{"compound": "EuReN3", "space_group": "C2/c", "method": "DFT (r2SCAN)", "average electron effective mass [m_0]": 1.90}
{"compound": "RuTlO₄Cl", "space_group": "C2/m, monoclinic", "method": "r2SCAN+rVV10", "average electron effective mass [m_0]": 4.30}
{"compound": "Bi2MgInO6", "space_group": "R3", "method": "DFT (r2SCAN)", "average electron effective mass [m_0]": 1.80}
{"compound": "K₂Cd(SeO₄)₂·2H₂O", "space_group": "P1̄, triclinic", "method": "DFT (r2SCAN)", "average electron effective mass [m_0]": 0.51}
{"compound": "K₂P", "space_group": "R3̄m, rhombohedral", "method": "r2SCAN+rVV10", "average electron effective mass [m_0]": 0.32}
{"compound": "RbHgF", "space_group": "P4/nmm", "method": "r2SCAN+rVV10", "average electron effective mass [m_0]": 0.21}
{"compound": "SmYO₄", "space_group": "Cm, monoclinic", "method": "DFT (r2SCAN)", "average electron effective mass [m_0]": 1.30}
{"compound": "RbGeClF₂", "space_group": "P2₁/m, monoclinic", "method": "r2SCAN+rVV10", "average electron effective mass [m_0]": 2.40}
{"compound": "TiZnN₂", "space_group": "I4̄2d, tetragonal", "method": "DFT (r2SCAN)", "average electron effective mass [m_0]": 0.75}
{"compound": "AuBi₂GdO₆", "space_group": "P2/m, monoclinic", "method": "DFT (r2SCAN)", "average electron effective mass [m_0]": 0.95}
{"compound": "ULi₂K₂Te₄", "space_group": "C2/m, monoclinic", "method": "r2SCAN+rVV10", "average electron effective mass [m_0]": 5.50}
{"compound": "BiAgNaRb", "space_group": "P2₁/m, monoclinic", "method": "r2SCAN+rVV10", "average electron effective mass [m_0]": 0.28}
{"compound": "C₁₃H₁₄BrNO₂S₂", "space_group": "P1̄, triclinic", "method": "r2SCAN+rVV10", "average electron effective mass [m_0]": 3.80}
{"compound": "Be₃GdAs₃", "space_group": "R3̄, rhombohedral", "method": "DFT (r2SCAN)", "average electron effective mass [m_0]": 0.48}
{"compound": "GeRuS", "space_group": "Pmn2₁, orthorhombic", "method": "DFT (r2SCAN)", "average electron effective mass [m_0]": 1.50}
{"compound": "C₅H₈LiNO₄", "space_group": "P1, triclinic", "method": "r2SCAN+rVV10", "average electron effective mass [m_0]": 6.40}
{"compound": "AuCl₃", "space_group": "P2₁/c, monoclinic", "method": "r2SCAN+rVV10", "average electron effective mass [m_0]": 2.70}
{"compound": "Co2As2O7", "space_group": "P-1", "method": "r2SCAN+U", "average electron effective mass [m_0]": 0.41}
{"compound": "RaSrMnAmO6", "space_group": "F-43m", "method": "r2SCAN+U", "average electron effective mass [m_0]": 2.50}
{"compound": "NiP₂TeO₈", "space_group": "P1̄, triclinic", "method": "r2SCAN+U", "average electron effective mass [m_0]": 13.00}
{"compound": "Ir₂AgF₁₁", "space_group": "I4/mcm, tetragonal", "method": "DFT (r2SCAN)", "average electron effective mass [m_0]": 7.80}
{"compound": "Rb2Co2PdS4", "space_group": "C2/m", "method": "DFT (r2SCAN)", "average electron effective mass [m_0]": 2.00}
{"compound": "Rb4Hf3S14", "space_group": "C2/c", "method": "r2SCAN+rVV10", "average electron effective mass [m_0]": 1.60}
{"compound": "2H-PbI₂", "method": "r2SCAN+rVV10", "average electron effective mass [m_0]": 0.37}
{"compound": "BiCa₂F", "space_group": "P4/nmm, tetragonal", "method": "DFT (r2SCAN)", "average electron effective mass [m_0]": 0.94}
{"compound": "Pa₂N₃Cl", "space_group": "C2/m, monoclinic", "method": "r2SCAN+rVV10", "average electron effective mass [m_0]": 5.80}
{"compound": "HgCuAg₂Cl₆", "space_group": "P1, triclinic", "method": "r2SCAN+rVV10", "average electron effective mass [m_0]": 8.20}
{"compound": "Tl3Nd2SmSe6", "space_group": "C2/m", "method": "r2SCAN+rVV10", "average electron effective mass [m_0]": 0.72}
{"compound": "BiRbCl₁₄", "space_group": "P1, triclinic", "method": "r2SCAN+rVV10", "average electron effective mass [m_0]": 17.00}
{"compound": "InLiCs₂P₂", "space_group": "Ibam, orthorhombic", "method": "r2SCAN+rVV10", "average electron effective mass [m_0]": 0.64}
{"compound": "Ba2CuMn2F14", "space_group": "C2/c", "method": "r2SCAN+U", "average electron effective mass [m_0]": 7.90}
{"compound": "AcMoO4", "space_group": "I41/a", "method": "r2SCAN+U", "average electron effective mass [m_0]": 5.00}